Formula, Symmetry, System, Theory, Remark, Magnetization M [Bohr magnetons per atom]
tetragonal Fe3Mn, P4/mmm, -, DFT (PBE), -, 1.84
orthorhombic FeGeSi, Fmmm, +1.5% biaxial strain in the (001) plane, DFT (PBEsol), -, 0.00
cubic Cr4NiMgO8, F-43m, -, DFT-LDA, -, 0.88
tetragonal Ni2FeMn, I-4m2, -0.75% uniaxial strain along [100], DFT (PBEsol), "not the ground state; doubtful: the cells may be in different spin or electronic states, so their differences needn't come from the stated change", 1.76
tetragonal Au4GdGe2, P42/mmc, -, PBE+U, -, 1.02
monoclinic Sn2Fe5MnGe2, Cm, "+3% uniaxial strain along [100], other dimensions held", PBE+rVV10L, -, 1.12
MnFe2Ni3, P4/mmm, -1.6% biaxial strain in the (001) plane, DFT-LDA, -, 0.92
cubic dicobalt phosphide, Fm-3m, on the lattice of Ir2P, DFT (PBE), -, 0.00
CuNi3, Pm-3m, -, DFT (PBE), doubtful, 0.39
trigonal In2AuCo2, P3m1, -, DFT (r2SCAN), -, 0.58
Pb2HfRuO6, P4/mmm, at 5 GPa, DFT (PBEsol), -, 0.13
trigonal ZnMnSe2, P-3m1, -, DFT (r2SCAN), -, 1.25
tetragonal VBaO2S, P4/mmm, -, DFT (PBEsol), -, 0.07
monoclinic VTlRb2O4, P21/m, -, DFT (r2SCAN), -, 0.00
cubic MnCo2Ti, Fm-3m, -, DFT (r2SCAN), doubtful, 1.25
monoclinic CuAg2Co, P2/m, on the lattice of CoNi2Cu, revPBE, -, 0.30
CrMoC2, P4/mmm, -, DFT (r2SCAN), -, 0.50
monoclinic Ni4Pt, C2/m, spins ferromagnetic, DFT (PBEsol), -, 0.58
trigonal CrAgNaF6, P321, -, DFT (r2SCAN), -, 0.22
SrZnVO4, I4mm, -, DFT (PBEsol), -, 0.10
hexagonal Co3V9Ge7, P-6, -, DFT (PBE), -, 0.00
monoclinic nickel phosphorus triselenide, C2/m, -, DFT (PBE), -, 0.00
tetragonal Pb2Fe2Sm, I4/mmm, -, DFT (PBEsol), -, 2.13
VHfS4, -, "free-standing 2D crystal, +1% biaxial strain in its plane", RPBE, -, 0.17